With DFT-r2SCAN, we obtain for interstitial Al in Ta2Nb3C4 (space group C2/m) an Al–host binding energy for a single guest atom of -4.52 eV, a voltage on addition of one Al atom of -1.51 V, a V(host + one Al atom) − V(host) of 17.9 Å³ and a net cell magnetic moment change ΔM for one added Al atom of 0.00 Bohr magnetons.
With DFT-r2SCAN, we obtain for the point defect Al_i in YZr5N4 (space group C2/m, No. 12) an Al–host binding energy for a single guest atom of -2.28 eV, a voltage on addition of one Al atom of -0.76 V, a V(host + one Al atom) − V(host) of 18.0 Å³ and a net cell magnetic moment change ΔM for one added Al atom of 0.00 Bohr magnetons.
Calculations on the point defect Al_i in Hf4N5 (space group I4/m, No. 87) with DFT-r2SCAN yield an Al–host binding energy for a single guest atom of 1.46 eV, a voltage on addition of one Al atom of 0.49 V, a V(host + one Al atom) − V(host) of -4.3 Å³ and a net cell magnetic moment change ΔM for one added Al atom of 0.00 Bohr magnetons.
With r²SCAN+rVV10, we obtain for the point defect Al_i in Hg2CdTe3 (space group Cc, No. 9) (remark: with the framework broken) an Al–host binding energy for a single guest atom of -1.11 eV.
With DFT-r2SCAN, we obtain for the point defect Al_i in MnFe2Sn3 (space group Cmmm, No. 65) an Al–host binding energy for a single guest atom of -0.51 eV, a voltage on addition of one Al atom of -0.17 V, a V(host + one Al atom) − V(host) of 6.9 Å³ and a net cell magnetic moment change ΔM for one added Al atom of 1.61 Bohr magnetons.
With DFT-r2SCAN, we obtain for interstitial Al in WC-type NbN (space group P-6m2) an Al–host binding energy for a single guest atom of -7.78 eV, a voltage on addition of one Al atom of -2.59 V, a V(host + one Al atom) − V(host) of 15.2 Å³ and a net cell magnetic moment change ΔM for one added Al atom of 0.00 Bohr magnetons.
With DFT-r2SCAN, we obtain for the point defect Al_i in Sr4Zr4O11 (space group Pm, No. 6) an Al–host binding energy for a single guest atom of -4.35 eV, a voltage on addition of one Al atom of -1.45 V, a V(host + one Al atom) − V(host) of 14.7 Å³ and a net cell magnetic moment change ΔM for one added Al atom of 1 Bohr magnetons.
With DFT-PBEsol, we obtain for the point defect Al_i in SrNb4O6 (space group P4/mmm, No. 123) (remark: with one Nb atom pushed out of its site) an Al–host binding energy for a single guest atom of -1.92 eV, a voltage on addition of one Al atom of -0.64 V and a V(host + one Al atom) − V(host) of 2.9 Å³.